{"formula": "N4ScTi3", "sg": "Cmmm", "xc": "DFT-r2SCAN", "elastic constant C11 [GPa]": 526, "elastic constant C12 [GPa]": 131, "elastic constant C13 [GPa]": 167, "elastic constant C22 [GPa]": 567, "elastic constant C23 [GPa]": 128, "elastic constant C33 [GPa]": 523}
{"formula": "Cs3F2Pa2Se5", "sg": "I4/mmm", "xc": "r²SCAN+rVV10", "magnetic moment per atom [Bohr magnetons per atom]": 0.00}
{"formula": "MgN6Sc2Ta3", "sg": "C2/m", "xc": "DFT-r2SCAN", "formation energy per atom [eV per atom]": -1.59}
{"formula": "Fr2I4Yb", "sg": "I4/mmm", "xc": "r²SCAN+rVV10", "E_hull [meV atom⁻¹]": 12, "density [g/cm3]": 5.29, "formation enthalpy with spin-orbit coupling [eV per atom]": -1.707}
{"formula": "BSCCO-2223 (Bi2Ca2Cu3O10Sr2)", "xc": "DFT-HSE06", "magnitude of the largest Cu magnetic moment within atomic spheres [μB]": 0.62}
{"formula": "Pb7SBr12", "sg": "R-3", "xc": "r²SCAN+rVV10", "formation energy per atom [eV per atom]": -0.96}
{"formula": "GeMn2Ti", "sg": "Fm-3m", "xc": "DFT-r2SCAN", "magnetic moment per atom [Bohr magnetons per atom]": 1.20}
{"formula": "Ir3Ni", "sg": "I4/mmm", "xc": "DFT-r2SCAN", "mean Bader atomic volume of nickel [Å3]": 9.4, "mean Bader atomic volume of iridium [Å3]": 14.8}
{"formula": "HfMn2O8Ta", "sg": "Cmmm", "xc": "r²SCAN+U", "elastic constant C11 [GPa]": 498, "elastic constant C12 [GPa]": 26.0, "elastic constant C13 [GPa]": 113, "elastic constant C22 [GPa]": 331, "elastic constant C23 [GPa]": 150, "elastic constant C33 [GPa]": 476}
{"formula": "CHfTi2", "sg": "R-3m", "xc": "DFT-r2SCAN", "ω_p [eV]": 3.31, "Fermi velocity v_F (rms) [×10⁵ m/s]": 3.09, "ρ_0λ product [×10⁻¹⁶ Ω m²]": 14.5, "min. plasma freq. [eV]": 3.23, "largest principal plasma frequency [eV]": 3.35, "ρλ along the most favorable axis [×10⁻¹⁶ Ω m²]": 13.9}
{"formula": "Ag2GaRh", "sg": "P4/mmm", "xc": "DFT-r2SCAN", "B_0 [GPa]": 145}
{"formula": "CaO8P2Zr", "sg": "Pnma", "xc": "r²SCAN shifted to the HSE06 gap", "static refractive index n(0)": 1.71, "high-frequency relative permittivity": 2.92, "real refractive index (589 nm)": 1.73, "birefringence Δn at long wavelengths": 0.047, "Δn(589 nm)": 0.049, "Abbe number": 55}